First-principles data

| Compound | Space group | Method | Result |
|---|---|---|---|
| tetragonal Ca3Pd2Pt | P4/mmm | r2SCAN meta-GGA | resistivity times mean free path along worst axis 25.3 ×10⁻¹⁶ Ω m² |
| orthorhombic Mn3NiRh2As3 | Amm2 | r2SCAN meta-GGA | resistivity times mean free path along worst axis 55.7 ×10⁻¹⁶ Ω m² |
| monoclinic CuSc5S4 | C2/m | r2SCAN meta-GGA | resistivity times mean free path along worst axis 32.8 ×10⁻¹⁶ Ω m² |
| rhombohedral Ti2AgC | R-3m | r2SCAN meta-GGA | resistivity times mean free path along worst axis 32.4 ×10⁻¹⁶ Ω m²; spin polarisation of current -5 % |
| rhombohedral SrYMg2Ni8 | R3m | r2SCAN meta-GGA | resistivity times mean free path along worst axis 18.4 ×10⁻¹⁶ Ω m²; spin polarisation of current 13 % |
| tetragonal CeThPt6 | P4/mmm | r2SCAN meta-GGA | resistivity times mean free path along worst axis 44.4 ×10⁻¹⁶ Ω m² |
| tetragonal NiCuZn2 | P4/mmm | r2SCAN meta-GGA | resistivity times mean free path along worst axis 7.24 ×10⁻¹⁶ Ω m² |
| monoclinic NbPt8Zn2 | C2/m | r2SCAN meta-GGA | resistivity times mean free path along worst axis 21.4 ×10⁻¹⁶ Ω m² |